First-principles data

monoclinic TaSe3(10-1) on a chalcopyrite MgGeAs2(100) substrate; r2SCAN+rVV10 with HSE06 band edges (remark: this method failed a lab check: a barrier's change between two metals on one substrate); n-type Schottky barrier 0.789 eV; p-type Schottky barrier 0.724 eV
Pbam Ti9Se2(010) on C2/c GdNbO4(110); r2SCAN+rVV10; minimum distance across the interface d_min 1.96 Å; interface dipole 1.95 eV
bcc K(110)/monoclinic TaON(100); r2SCAN+rVV10; minimum distance across the interface d_min 2.56 Å; interface dipole -2.90 eV
rhombohedral Sb(0001)/cubic TiN(100); r2SCAN+rVV10; work of separation per unit area 0.652 J m⁻²; minimum distance across the interface d_min 3.02 Å; ΔΦ (Sb relative to TiN) 1.47 eV
cubic LaRh2(100)/fcc Cu(100), fit 3; r2SCAN+rVV10; work of separation per unit area 2.94 J m⁻²; minimum distance across the interface d_min 2.48 Å; ΔΦ (LaRh2 relative to Cu) -0.588 eV
Pnma MoO3(100) on R3m BaTiO3(11-20); r2SCAN+rVV10; work of separation per unit area 0.320 J m⁻²; minimum distance across the interface d_min 2.69 Å; interface dipole 0.379 eV
NiGe on GaSb(001); r2SCAN with HSE06 band edges (remark: this method failed a lab check: a barrier's change between two contacts on one III–V crystal; this method failed a lab check: a barrier's change between two nitrides or other such compounds on Si or Ge); n-type Schottky barrier 0.314 eV; p-type Schottky barrier 0.223 eV
α-Ge3N4(10-10)/tetragonal InGaP2(100) [zincblende (110)]; r2SCAN+rVV10; work of separation per unit area 2.40 J m⁻²; minimum distance across the interface d_min 1.68 Å; interface dipole -0.404 eV
hexagonal TaS2(0001)/hexagonal PtSb(10-10); r2SCAN+rVV10; work of separation per unit area 0.527 J m⁻²; minimum distance across the interface d_min 2.83 Å; ΔΦ (TaS2 relative to PtSb) 1.42 eV
cubic NaBr(100)/tetragonal La2O2Te(103) heterojunction, fit 2; r2SCAN+rVV10 with HSE06 band edges; valence band offset (NaBr relative to La2O2Te) -2.83 eV; conduction band offset (NaBr relative to La2O2Te) -0.113 eV
C2/m Ni3Sn4(100) on Pnma BaCu2S2(100); r2SCAN+rVV10 (remark: this method failed a lab check: work of separation); work of separation per unit area 2.27 J m⁻²
Ag(111) on Nb2O5(110) (B-type pentoxide structure); r2SCAN+rVV10; film–substrate separation 2.25 Å
tetragonal Ni3P(101) on a tetragonal Ga2AsP(100) [zincblende (110)] substrate; r2SCAN+rVV10 with HSE06 band edges (remark: this method failed a lab check: a barrier's change between two metals on one substrate); n-type Schottky barrier 1.10 eV; p-type Schottky barrier 0.657 eV
tetragonal TiAl(101)/α-Zn2SiO4(21-31); r2SCAN+rVV10; minimum distance across the interface d_min 1.94 Å; interface dipole 0.135 eV
body-centered tetragonal In(101)/orthorhombic KCuO2(010); r2SCAN+rVV10; minimum distance across the interface d_min 2.21 Å; interface dipole 1.94 eV
hexagonal MoC(10-10)/orthorhombic Zn2SnO4(010) [spinel (110)]; r2SCAN+rVV10 (remark: this method failed a lab check: work of separation); work of separation per unit area 2.37 J m⁻²
rhombohedral Ti2O3(0001)/tetragonal CdZnTe2(100) [zincblende (110)]; r2SCAN+rVV10; minimum distance across the interface d_min 2.74 Å; interface dipole -0.521 eV
α-Al(111)/palmierite-type Ba3P2O8(0001); r2SCAN+rVV10; minimum distance across the interface d_min 3.38 Å; interface dipole 1.09 eV
P21/m HfTe3(001) on Cmce BaB2Se6(001); r2SCAN+rVV10 with HSE06 band edges (remark: this method failed a lab check: a barrier's change between two metals on one substrate); n-type Schottky barrier 1.69 eV; p-type Schottky barrier 0.899 eV
anti-Ruddlesden–Popper Ca4Bi2O(001)/tetragonal MgF2(100); r2SCAN+rVV10; work of separation per unit area 0.804 J m⁻²; minimum distance across the interface d_min 2.25 Å; interface dipole -0.455 eV
Tl/a-ZrO2 gate stack; r2SCAN meta-GGA (remark: a learned potential made the glass); electrode work function (WF) after interface cleavage 3.43 eV; unrelaxed work of adhesion 0.278 J m⁻²
rhombohedral Bi3Se4(0001)/α-Ta(100), fit 4; r2SCAN+rVV10; work of separation per unit area 3.33 J m⁻²; minimum distance across the interface d_min 2.53 Å; ΔΦ (Bi3Se4 relative to Ta) 0.860 eV
SiO2(110) [I-42d]/tetragonal Sm2O2Te(101) heterojunction; r2SCAN+rVV10 with HSE06 band edges (remark: 4f levels left out); valence band offset (SiO2 relative to Sm2O2Te) -4.24 eV; conduction band offset (SiO2 relative to Sm2O2Te) 1.56 eV
cubic Pd3Sn(100) on a cubic C(100) substrate; r2SCAN+rVV10 with HSE06 band edges (remark: this method failed a lab check: a barrier's change between two metals on one substrate); n-type Schottky barrier 4.21 eV; p-type Schottky barrier 1.09 eV
4H-SiC channel with an a-Ga0.7Si0.3O1.65 dielectric; r2SCAN with hybrid band edges (remark: a learned potential made the glass; this method failed a lab check: barrier for electrons); conduction band offset (Ga0.7Si0.3O1.65 relative to 4H-SiC) -0.0420 eV
cubic Y2O3(110)/rhombohedral RbIO3(11-20), fit 2; r2SCAN+rVV10; work of separation per unit area 0.757 J m⁻²; minimum distance across the interface d_min 1.99 Å; interface dipole -0.861 eV
P63/mmc Cd(10-10) on C2/c Ba2ZnO3(001); r2SCAN+rVV10; minimum distance across the interface d_min 2.20 Å; interface dipole 1.66 eV
body-centered tetragonal In(110)/tetragonal HfSiS(001), fit 2; r2SCAN+rVV10; work of separation per unit area 0.448 J m⁻²; minimum distance across the interface d_min 2.95 Å; ΔΦ (In relative to HfSiS) -0.698 eV
GaSb/InP interface, (001) orientation, at the in-plane lattice constant of InAs0.1875P0.8125; HSE06 + SOC; conduction band offset (InP relative to GaSb) -0.553 eV; valence band offset (GaSb relative to InP) 1.19 eV; calculated bandgap of GaSb 0.683 eV; calculated bandgap of InP 1.32 eV
tetragonal Ti5Si4(100)/fcc Cu(111), fit 2; r2SCAN+rVV10; work of separation per unit area 3.17 J m⁻²; minimum distance across the interface d_min 2.26 Å; ΔΦ (Ti5Si4 relative to Cu) -1.02 eV
Fm-3m Cu(110) on I23 Bi12GeO20(110); r2SCAN+rVV10; minimum distance across the interface d_min 2.00 Å; interface dipole 0.602 eV
trigonal Sb2Te(0001)/NaTl-type LiGa(111); r2SCAN+rVV10; work of separation per unit area 0.643 J m⁻²; minimum distance across the interface d_min 2.86 Å; ΔΦ (Sb2Te relative to LiGa) 1.35 eV